DFT results

Formula & Case & Theory & Remark & I$_{IR}$ per cell (E ⊥ surface) [km/mol] \\
\hline
α-cristobalite SiO2(101) with 4.9 single silanols per nm² & band of the bend of OH bonded to Hf and Si (one mode per cell) at the reacting site after the step Si-O-H* + HfCl4 → Si-O-HfCl3* + HCl (earlier: SiCl4 binds at O-H and loses Cl as HCl, then H2O replaces the grafted group's Cl with OH, releasing HCl (three times)), 1.6 nm² cell & r²SCAN+rVV10 & not checked against measurements; the product may have lower forms & 180 \\